Crystal & Symmetry & Case & Theory & Remark & Ionization potential [eV] & observed \\
\hline
Sn2SSe3 & No. 7 & 2D sheet, thickness 1 layer & optB88-vdW & doubtful & 6.3 & - \\
W2Se3S & No. 8 & 2D sheet, thickness 1 layer & PBE+D3(BJ) & - & 5.2 & - \\
BaSrO2(1 1 0) & No. 123 & slab thickness = 10.7 Å & PW91 & - & 3.1 & - \\
ScGaN2(11-20) & No. 156 & slab thickness = 8.5 Å & SCAN & - & 4.5 & - \\
Al4N3P(11-20) & No. 156 & slab thickness = 8.2 Å & PBE+D3(BJ) & - & 4.5 & - \\
wurtzite cadmium(II) telluride(10-10) & - & slab thickness = 12.1 Å & GGA-PBE & - & 5.3 & CdTe (F-43m): ionisation energy 5.78 eV \\
GaAl2As3(1 0 0) & No. 119 & slab thickness = 6.0 Å & PBE+D3(BJ) & - & 5.1 & - \\
BSbO4(1 0 0) & No. 82 & slab thickness = 7.2 Å & DFT-LDA & - & 6.8 & - \\
GaAl3PAs3(11-20) & No. 160 & slab thickness = 10.0 Å & GGA-PBE & - & 5.3 & - \\
chalcopyrite silver gallium diselenide(1 1 0) & - & slab thickness = 8.4 Å & HSE06@PBE & - & 6.4 & - \\
wurtzite cadmium(II) oxide(11-20) & - & slab thickness = 5.5 Å & HSEsol & - & 6.6 & - \\
In2NP & R3m & (11-20) surface, 5.7 Å film & DFT-LDA & - & 5.2 & - \\
diamond cubic elemental tin(1 1 1) & - & d_slab = 3.8 Å, hydrogen termination & r2SCAN meta-GGA & - & 5.1 & - \\
NaAsF6 & - & (001) film, about 8 Å thick (on the ordered crystal's own axes) & HSE06 hybrid DFT & - & 11.7 & - \\
Zn2SeTe(11-20) & No. 156 & slab thickness = 8.4 Å & GGA-PBE & - & 5.5 & - \\
α-cristobalite silicon dioxide(0 0 1) & No. 92 & slab thickness = 7.0 Å & GGA-PBEsol & - & 8.1 & SiO2 (amorphous): ionisation energy 9.4 eV \\
Pb2SeS & - & sheet & DFT-LDA & - & 4.7 & - \\
InBAs2(11-20) & No. 160 & slab thickness = 5.7 Å & DFT-LDA & - & 4.5 & - \\
Ga2AlP3(1 0 0) & No. 119 & slab thickness = 7.7 Å & PBE+D3 & - & 5.4 & - \\
WMoS2Se2 & No. 8 & 2D sheet, 2 layers thick & r2SCAN+D3(BJ) & doubtful & 5.4 & - \\
CuPt-ordered InGaP2(11-20) & No. 160 & slab thickness = 8.0 Å & GGA-PBEsol & - & 5.3 & - \\
rocksalt lithium iodide(0 0 1) & - & slab thickness = 8.9 Å & HSE06@PBE & - & 6.6 & LiI (Fm-3m): ionisation energy 7.3 eV (photoemission threshold) \\
orthorhombic barium dihydride(0 1 0) & - & slab thickness = 6.2 Å & optB88-vdW & - & 3.8 & - \\
Sn3S2Se4 & R3 & sheet, 1 layer & PBE+D3(BJ) & doubtful & 6.2 & - \\